Calculated properties

compound	space group	system	functional	remark	result
a-InGaZnO4 (low density, 5.24 g/cc)	-	Ga atom (bonded to 4 O at 1.82 to 1.92 Å), pristine, quenched model 4	r2SCAN with semicore states	such values missed their lab check; a learned potential made the glass	quadrupole interaction constant C_Q of the ⁷¹Ga nucleus 23.2 MHz
gas-phase reaction Al(tBu)3 → AlH(tBu)2 + Me2C=CH2	-	-	r2SCAN-D4//PBE0-D3(BJ)	the same calculation in ωB97M-V missed its lab check	ΔH^‡(298 K), single step 104.9 kJ/mol
amorphous In-Ga-Zn-O (In:Ga:Zn = 10:1:1)	-	O atom (bonded to 3 In; 2.83 Å from the defect) at interstitial H (charge -1; as a hydroxyl; nearest metals Zn at 2.5 Å, In at 2.6 Å, In at 2.7 Å, In at 3.4 Å and In at 3.6 Å)	DFT-r2SCAN	such values missed their lab check; a learned potential made the glass; it may ionize in a larger cell; metals trap two of the electrons, and in HSE06 such forms are almost never as stable as charge +1; includes a lasting rearrangement of the glass	nuclear quadrupole coupling constant C_Q of ¹⁷O 3.02 MHz; asymmetry parameter η of the electric field gradient tensor 0.59
amorphous SiO2 film surface with an areal OH density of 4.1/nm²	-	reaction [C2H3O2]* + Ru(C6H6)(chd) → [C2H3O2]Ru(C6H6)* + chd (Ru(C6H6)(chd) = (benzene)(1,3-cyclohexadiene)ruthenium) at a full inhibitor layer of acetic acid (bound by AcOH + OH* → C2H3O2* + H2O; 3.4 per nm²), less one molecule per cell,, in-plane cell area 1.45 nm²	r2SCAN+rVV10	not checked against measurements; one patch of a glass that a learned potential made; other bonds change too; the slab has a lower form	reaction energy from the separated reactants to the separated products 0.36 eV
reaction Co(EtCp)* + H* → Co* + EtCpH* on Co(0001)	-	EtCpH: 1-ethylcyclopentadiene	rev-vdW-DF2	this method missed its lab check; only an estimate, as no saddle converged	E_act vs. separately adsorbed reactants 2.02 eV
the reactant complex of the gas-phase insertion RhCl(CO)2 + SiF2 → Rh(SiClF2)(CO)2	-	singlet	PW6B95-D3(BJ)//ωB97X-D3(BJ)	not checked against measurements	298 K enthalpy referenced to the isolated reactants -150.0 kJ/mol
dissociation of SiH3Cl* into SiH2Cl* and H* on the Si-terminated C54 TiSi2(111) surface precovered with 10.3 Cl atoms/nm²	-	slab cell with a surface area of 1.36 nm²	harmonic transition-state theory on RPBE//rev-vdW-DF2	the surface itself rearranges; the layer rearranges into a lower form than its reference; an adsorbed state may be short-lived; the layer has a lower arrangement that the search missed; counts from the reactant's rearranged layer; the top may be too high, as its layer is in a higher form than the reactant's; may include a further rebuilding of the surface	base-10 logarithm of the per-site reverse rate constant in s⁻¹ at 300 °C and unit coverages -0.4
Si(100)-(2×1), with one H on each dimer atom	-	reaction Si-H* + Si2H6 → Si-SiH3* + SiH4 (ligand exchange on a hydrogen-ended surface), 1.18 nm² cell	RPBE//r2SCAN+rVV10	not checked against measurements	E_a (from the adsorbed state) 2.00 eV; E(TS) − E(separated reactants) 2.39 eV; back-reaction barrier from the surface-bound products 2.31 eV; overall activation energy (maximum energy increase from any state to any later state, including desorption) 2.39 eV
reaction Mo(acac)3(g) + 15/2 CH3CH(CH3)OH(g) → Mo(s) + 15/2 CH3C(CH3)O(g) + 2 CH3CHO(g) + 4 CO(g) + 7 CH4(g)	-	acac: acetylacetonate	r2SCAN+rVV10//rev-vdW-DF2	this method missed its lab check, putting depositions too far uphill	ΔE_rxn (electronic) 7.30 eV; ΔG at 200 °C with each gas at 1 bar -3.40 eV; ΔG at 300 °C with each gas at 1 bar -5.35 eV; ΔG at 400 °C with each gas at 1 bar -7.28 eV
adlayer of RuCp on Ru(10-15)	-	slab cell with a surface area of 1.35 nm²	optB88-vdW//rev-vdW-DF2	not checked against measurements; at best metastable in rev-vdW-DF2	adlayer formation energy per adsorbate at 3.7/nm², with bulk Ru, gaseous CH4 and gaseous H2 as reference states 4.68 eV
Si-O bond breaking by H3PO4(aq) in SiO2 modeled as a Si(OSiH3)2F-OSiH3 cluster	-	3 additional explicit water molecules, 1 M etchant, associative pathway, not the lowest path found	ωB97M-V/C-PCM//B3LYP-D4	this method missed its lab check	Gibbs free energy barrier at 25 °C (largest rise from the reactants or any preceding minimum) 74.2 kJ/mol
alpha-tellurium dioxide	-	Mg(Te) defect	r2SCAN with HSE06 band edges	a further charge may be stable	most positive stable charge state 0.00 e; minimum stable charge state -2 e
CuAu-ordered GaAlAs2	P-4m2	Ta(Al) defect, chemically ordered alloy	r2SCAN with HSE06 band edges	such peaks were too low in GaN	luminescence peak if a centre of charge +1 captures an electron radiatively 0.91 eV
CCHCHCHCCHC* dissociation into CHCCHCHCHC* and C* on Rh(211)	-	-	RPBE//rev-vdW-DF2	not checked against measurements	surface reaction energy ΔE, each adsorbate in its own cell -0.39 eV
amorphous In-Ga-Zn-O (In:Ga:Zn = 1:3:2)	-	O atom (bonded to 2 Ga and 1 Zn; 3.97 Å from the defect) at interstitial H (charge +1; as a hydroxyl; nearest metals Ga at 2.3 Å, Zn at 2.4 Å, Zn at 2.7 Å, Zn at 2.7 Å and Ga at 3.2 Å)	HSE06 on r2SCAN geometries	such values missed their lab check; a learned potential made the glass	nuclear quadrupole coupling constant C_Q of ¹⁷O 4.71 MHz
gas-phase reaction NbF4(OtBu) → NbF4 + OtBu	-	-	r2SCAN-D4//PBE0-D3(BJ)	not checked against measurements	bond dissociation enthalpy, ΔH_298 397.8 kJ/mol
wz-ZnO with a cation-site Mg concentration of 33.3%	-	(0001) film biaxially strained by 0%, one Zn32Mg16O48 SQS, P reversal in 48 f.u., lowest path found, path unconstrained	HSE06 on r2SCAN+rVV10 geometries	-	calculated band gap (at the transition state) 3.33 eV
gas-phase dissociative electron attachment e⁻ + Mo(OMe) → Mo + OCH3⁻	-	-	CCSD(T)//ωB97X-D3(BJ)	not checked against measurements	thermochemical onset at 0 K 1.52 eV
CH3CH(CH3)NC(CH3)N* → CH3CH(CH3)NCCH3* + N* on the Al-terminated θ-CuAl2(001) surface	-	-	harmonic transition-state theory on RPBE//rev-vdW-DF2	-	log10 of the rate constant of the forward reaction in s⁻¹ at 200 °C 1.2; log10 of the rate constant of the forward reaction in s⁻¹ at 300 °C 3.1; log10 of the rate constant of the forward reaction in s⁻¹ at 400 °C 4.5; base-10 logarithm of the per-site reverse rate constant in s⁻¹ at 300 °C and unit coverages 4.8
single-layer PtS2 on top of polar single-layer α-In2Se3	-	2×2 PtS2 on the octahedral side of a √3×√3 polar layer strained to match, 30° twist, P away from PtS2	rev-vdW-DF2 with spin-orbit coupling	not checked against measurements	top of the PtS2 valence band referred to the vacuum level under the polar layer -5.135 eV
gaseous ReF2	-	name: rhenium difluoride	r2SCAN-D4//ωB97X-D3(BJ)	the doublet is spin-contaminated, so the true gap may differ much	electronic energy of the doublet state relative to the sextet state 0.57 eV
bare Cu(111)	-	reaction C6H6N* + H2 → aniline + H* at a full inhibitor layer of aniline (bound by aniline → C6H6N* + ½ H2; 5.4 per nm²), 1.48 nm² cell	RPBE//r2SCAN+rVV10	r2SCAN+rVV10 missed its lab check on layers' densities and losses; a higher saddle may lie on the way	transition-state energy referenced to the reactants at infinite separation 0.88 eV; maximum activation energy from any minimum along the reaction path 0.17 eV
Me2AlCl on bare GaSb(110)	-	molecular adsorption, coverage 0.63 nm⁻²	r2SCAN+rVV10	this method missed its lab check; counts from the monomer, though the vapour can be largely dimers	E_ads (negative for stable adsorption) -1.38 eV
GeH2 + Cl⁻ channel of DEA to gaseous GeH2Cl	-	-	CCSD(T)//ωB97X-D3(BJ)	not checked against measurements	thermochemical onset at 0 K -0.56 eV